Calculated properties

At the HSE06 hybrid DFT level, Pb3Zn3S2Se4 (P3m1) shows a mean atomic volume of 28.9 A^3/atom.